Computed values

Compound & Case & Method & Remark & Activation barrier from the adsorbed reactant [eV] \\
\hline
the reaction Al(N(CH3)2)2(EtCp)* → Al(N(CH3)2)(EtCp)* + N(CH3)2* on Al/Ir-terminated IrAl(110) & - & RPBE//rev-vdW-DF2 & an adsorbate's ring lies on the surface, and has nearly left its metal & 1.06 \\
AlI₂(ads) → AlI(ads) + I(ads) on Al-terminated Ni₂Al₃(101̄1) & - & rev-vdW-DF2 & this method missed its lab check & 0.12 \\
RhCl(CO)* → RhCl* + CO* on Rh(100) & - & r2SCAN+rVV10//rev-vdW-DF2 & the same calculation in rev-vdW-DF2 missed its lab check & 0.36 \\
H abstraction from adsorbed Ru(chd)(CO)₃, giving Ru(cyclo[CH₂CHCHCHCHCH])(CO)₃* and H*, on ruthenium(101̄5) bearing a NH precoverage of 5.9 nm⁻² & 1.69 nm² cell, chd: 1,3-cyclohexadiene & r2SCAN+rVV10//rev-vdW-DF2 & the same calculation in rev-vdW-DF2 missed its lab check on clean surfaces' barriers; the layer rearranges into a higher form than its reference, and a lower one may exist; an adsorbed state may be short-lived; the search may have missed a lower arrangement of the layer; DFT didn't follow the whole path & 1.41 \\